Crystal & Space group & System & Method & Remark & Result & lab value \\
\hline
Al2PAs & P3m1, no. 156 & (11-20) surface plane, 6.0 Å thick layer & r²SCAN & doubtful: it includes the strain energy of another functional's geometry & surface formation energy 0.91 J m⁻² & - \\
ZrSnS2Se2 & Pm, no. 6 & isolated sheet, number of layers: 2 & HSE06 & doubtful & EA 6.26 eV & - \\
t-hafnium oxide & - & (100) surface plane, 12.4 Å thick layer & PBEsol & - & VBM depth below vacuum 5.44 eV & - \\
HfZrNbGeO8 & P222, no. 16 & - & PBE & doubtful & mean density of states in a window of roughly ±0.4 eV centred on EF 0.225 states/eV per atom & - \\
Ta4NbN5 (tantalum niobium nitride) & P-6m2, no. 187 & neutral Ta vacancy (site 2 of 2), 40-atom simulation cell, with respect to the elemental phases & MACE-MPA-0 (machine-learned potential) & - & ΔEf 2.15 eV & - \\
tetragonal zirconia & - & (100) surface plane, 3.6 Å thick layer & vdW-DF & - & VBM depth below vacuum 6.37 eV & - \\
SrZn2Si2 (strontium zinc silicide) & Imm2, no. 44 & (010) surface plane, 6.6 Å thick layer & PBEsol & doubtful & mean density of states in a window of roughly ±0.2 eV centred on EF 0.436 states/eV per atom & - \\
InAlN2 (indium aluminum nitride) & Pmc21, no. 26 & (010) surface plane, 17.4 Å thick layer & PBE0@PBE & - & calculated VBM–CBM gap 2.68 eV & Al0.5In0.5N (alloy, wurtzite, P63mc): optical gap 2.56 eV (film, sputtered on sapphire, degenerate n-type 10^20-10^21 cm-3, Burstein-Moss shifted) \\
Pt-Sn compound PtSn4 & Ccce, no. 68 & (001) surface plane, 6.4 Å thick layer & PBEsol & - & surface formation energy 0.76 J m⁻² & - \\
ε-dititanium nitride & P42/mnm, no. 136 & (001) surface plane, 7.5 Å thick layer & PBEsol & - & mean density of states in a window of roughly ±0.2 eV centred on EF 0.936 states/eV per atom & - \\
Ge3Si7 & Cm, no. 8 & P on the Si site (site 6 of 7), sublattice concentration 1/21 & LDA & - & substitution energy E_sub 0.20 eV & - \\
Ti5NbN6 (titanium niobium nitride) & C2/m, no. 12 & (100) surface plane, 13.5 Å thick layer & PBE & doubtful: it includes the strain energy of another functional's geometry & surface formation energy 2.69 J m⁻² & - \\
SnSi2CGe2 & P3m1 & B substituting for Si (next to 1 C), under -2% of biaxial strain in the (0001) plane (on the ordered crystal's own axes), 5.56% B & PBEsol & - & a 3.716 Å; unit cell dimension c 9.365 Å; mean distance between the dopant and the closest atom 1.625 Å; relative variation of the volume per atom -0.358 % & - \\
MnNiF4 & Cmmm & neutral Mn-on-Ni antisite, 24-atom cell & r2SCAN+rVV10 & - & total magnetic moment per cell 9 μB; largest on-site spin moment 4.141 μB & - \\
hexagonal GdH3O3 & - & (0001) surface plane, 7.2 Å thick layer & PBE & - & distance between the top and bottom atomic planes of the slab 6.971 Å; minimum nearest-neighbour distance 0.970 Å & - \\
SnGe9 (tin germanide) & R3m, no. 160 & In on the Sn site, sublattice concentration 1/4 & PBEsol & - & mean density of states in a window of roughly ±0.4 eV centred on EF 0.090 states/eV per atom & - \\